DFT results

Crystal; Space group; System; Theory; Result
Sr2CoO3F; P-1; -; r²SCAN; formation energy from the elements -2.69 eV per atom
CsCuF3; C2/c; element: Cu; PBEsol+U+V (U and V by linear response); largest atomic magnetic moment from PBEsol+U+V 0.76 μB
Cr3(BO3)2; C2/m; -; r2SCAN+U; formation energy from the elements -2.17 eV per atom
half-Heusler LuNiSb; -; -; PBE; "density 9.56 g/cm3; formation energy ΔE_cp relative to the most competing phases -168 meV/atom; cohesive energy E_c 4.73 eV per atom"
Nb6InSn; Pm-3; -; PBE; formation energy ΔE_cp relative to the most competing phases 13 meV/atom
YFe3Ni2; P6/mmm; -; PBE; V/N 14.3 Å³ per atom
KAg2F7; C2/c; -; r²SCAN; theoretical minimum direct band gap 1.72 eV
MnPdF4; Pmn21; -; r2SCAN+U; formation energy from the elements -2.19 eV per atom